## WMoSe2Te2 (P3m1, #156), neutral tungsten-on-selenium antisite defect (next to 3 Mo), 24-atom simulation cell
GGA-PBEsol results
computed largest eigenvalue gap in the neighborhood of the Fermi level: 0.278 eV
computed HOMO-LUMO energy gap ΔEHL: 0.000 eV

## GeSi2 (P3m1, #156), neutral germanium vacancy (next to 4 Ge), supercell of 36 atoms, under germanium-rich conditions
r²SCAN results
remark: doubtful: it includes the strain energy of another functional's geometry
defect formation enthalpy ΔHf: 2.52 eV

## ZrSe3 (zirconium triselenide) (P2_1/m, #11), atomically thin sheet, 2 layers thick
r2SCAN+rVV10 results
electron affinity: 5.38 eV

## BiSbTe3 (R3m, #160), neutral tellurium vacancy (next to 3 Sb), 35-atom cell, chemical potentials of the pure elements
r2SCAN+D4 results
remark: doubtful: it includes the strain energy of another functional's geometry
defect formation enthalpy ΔHf: 1.52 eV

## L11 CuNi
EAM (force field) results
mean atomic volume: 11.4 A^3/atom

## MnCu5 (P2/m, #10)
GGA-PBE results
density of states within about 0.2 eV of the Fermi energy: 0.464 states/eV per atom
spin polarization around the Fermi energy: -34.61 %
largest atomic spin magnetic moment: 3.289 Bohr magnetons

## Ga3AlP2As2 (Cm, #8), (010) slab, 8.0 Å slab
PBEsol+D3 results
electron affinity: 4.04 eV

## WVS4 (P-6m2, #187)
rev-vdW-DF2 results
density of states within about 0.4 eV of the Fermi energy: 0.319 states/eV per atom
spin polarization around the Fermi energy: -17.13 %
largest atomic spin magnetic moment: 0.642 Bohr magnetons

## MoGeSi (I4mm, #107), (110) slab, 9.2 Å slab
GGA-PBEsol results
electron work function: 4.32 eV

## antifluorite Na2Se (Fm-3m), (110) surface, 4.8 Å film
LDA results
electron affinity: 2.58 eV

## Sc2InN3 (I4/mmm), (110) surface, 4.5 Å film
vdW-DF-cx results
remark: doubtful: it includes the strain energy of another functional's geometry
specific surface energy: 1.24 J/m^2

## GeSiN2O (P2_1, #4), neutral nitrogen vacancy (next to 1 Ge and 2 Si), 30-atom simulation cell
GGA-PBEsol results
net magnetic moment of the simulation cell (spin only): 1 Bohr magnetons
largest atomic spin magnetic moment: 0.211 Bohr magnetons

## α-quartz silicon(IV) oxide (P3_221, #154), (0001) slab, 9.1 Å slab
GGA-PBE results
electron affinity: 4.62 eV
experiment: SiO2 (phase not stated): electron affinity = 0.9 eV

## AlIn5P3As3 (Cm)
r²SCAN results
hole conductivity effective mass (directional harmonic mean): 0.144 m_0
excess enthalpy over a mechanical mixture of Cm In2PAs and Cm Al2PAs: 16.71 meV per atom

## Si5C4Ge (P1, #1)
BLYP results
density of states within about 0.4 eV of the Fermi energy: 0.101 states/eV per atom

## Li3As (Fm-3m), neutral As vacancy, 64-atom cell
GGA-PBE results
remark: doubtful
net magnetic moment of the simulation cell (spin only): 0.250 Bohr magnetons
largest atomic spin magnetic moment: 0.003 Bohr magnetons

## Ga3NAs2 (Imm2, #44), (100) slab, 5.6 Å slab
GGA-PBEsol results
average nearest-neighbor distance: 2.095 Å
extent of the slab's atomic coordinates along the surface normal: 4.447 Å
min. internuclear distance: 1.862 Å

## Sn3Ge3N8 (R-3m, #166), indium dopant on a germanium site (4-fold site), 1/6 substitution
LDA results
remark: doubtful
net magnetic moment of the simulation cell (spin only): 0.000 Bohr magnetons
largest atomic spin magnetic moment: 0.000 Bohr magnetons

## VCoSi (Pnma, #62), (010) slab, 7.0 Å slab
GGA-PBE results
electron work function: 4.74 eV

## beta-GaS (P63/mmc), sheet, 2 layers
PBE+D3(BJ) results
electron affinity: 3.87 eV

## CoAg3 (Pm-3m, #221)
GGA-PBEsol results
remark: not the ground state
computed Eg: 0.00 eV

## CdMg2HgSTe3 (Pmm2, #25)
MACE-MPA-0 (machine-learned potential) results
bulk modulus B0: 37 GPa

## KZnAs (P6_3/mmc, #194), neutral arsenic vacancy, 24-atom cell, chemical potentials of the pure elements
PET-OMat-S (machine-learned potential) results
defect formation enthalpy ΔHf: 2.75 eV

## NbWMoC3 (Amm2, #38), (010) slab, 4.4 Å slab
GGA-PBE results
electron work function: 4.15 eV